rhombohedral InScTe₃ (R3m), Vac_Te⁰ center, Te-rich
functional: r2SCAN+rVV10
formation energy: 1.75 eV

orthorhombic Nb₂Pd₃Se₈ (Pbam)
functional: r2SCAN+rVV10
shear modulus μ: 20 GPa
Young's modulus of elasticity: 51 GPa

Ca3EuO4 (R-3m)
functional: r2SCAN+rVV10
E_f: -3.22 eV/atom

orthorhombic ordered HfSn₀.₈₇₅Ge₀.₁₂₅O₄ (Fmmm)
functional: r2SCANh
E_f: -2.81 eV/atom

tetragonal CsPZn (P4/nmm)
functional: DFT (r2SCAN)
E_f: -0.50 eV/atom

chalcopyrite AgAlTe₂
functional: DFT (r2SCAN)
high-frequency dielectric constant ε∞ (r2SCAN): 7.61

monoclinic AgMg₁₅O₃₂Si₈ (C2/m)
functional: r2SCAN0
remark: the magnetic order is undecided
highest magnetic moment on any atom: 0.54 μB
saturation magnetization: 0.02 T

tetragonal AlFe₅Mn₂ (I4/mmm)
functional: DFT (r2SCAN)
average energy of a set of vacancies: 1.69 eV

Bi2TeS2 (R3m)
functional: r2SCAN+rVV10
mean atomic volume: 28.8 Å^3/atom

orthorhombic Ga₃RuY₃ (Cmcm)
functional: DFT (r2SCAN)
density: 6.45 g/cm3
signed distance to the hull of all other phases (positive above): 33 meV/atom
cohesive energy per atom: 4.55 eV/atom
density of states at the Fermi level: 0.52 per eV per atom

orthorhombic ordered Sc₀.₅In₀.₅N (Pna2₁)
functional: hybrid DFT (HSE06)
mean atomic volume: 14.8 Å^3/atom

monoclinic O₇Pb₂V₂ (P2₁/c)
functional: r2SCAN+U
density: 6.32 g/cm3
signed distance to the hull of all other phases (positive above): -25 meV/atom
lab value: density 6.49 g/cm³ (chervetite)

Hf2TiC3 (P-3m1)
functional: DFT (r2SCAN)
E_f: -1.01 eV/atom

3R-MoSe₂, Zr_Mo center
functional: r2SCAN+rVV10, against HSE06's band edges
trap depth of the deepest defect level, relative to the nearest band edge: 0.67 eV

trigonal Cu₂MnTe₂ (P-3m1)
functional: DFT (r2SCAN)
calculated energy band gap: 0.52 eV

orthorhombic B₂Li₄MnO₆ (Pnnm)
functional: hybrid DFT (HSE06)
mean atomic volume: 9.3 Å^3/atom